First-principles data

[PBEsol] YAl4GaN6 (space group P3m1): heat of formation = -1.24 eV atom⁻¹
[PBE] Sn2Si5Ge7 (space group Imm2), Imm2 order with 29% unlike pairs (remark: doubtful: it includes the strain energy of another functional's geometry): heat of formation = 0.08 eV atom⁻¹
[PBEsol] AgAu2In (space group F-43m): heat of formation = -0.10 eV atom⁻¹
[PBE] Li2Zn4PtNi (space group R-3m): heat of formation = -0.40 eV atom⁻¹
[PBEsol] Ti2TaAl3 (space group P4/mmm): heat of formation = -0.36 eV atom⁻¹
[PET-OMat-S (machine-learned potential)] ordered Al0.5Ga0.5As (space group Cm), Cm order with 44% unlike pairs: heat of formation = -0.40 eV atom⁻¹
[PBEsol] Ga3Pb2S2 (space group R-3m): heat of formation = 0.00 eV atom⁻¹
[r2SCAN] ZrWO2 (space group P-6) (remark: doubtful: it includes the strain energy of another functional's geometry): heat of formation = -1.60 eV atom⁻¹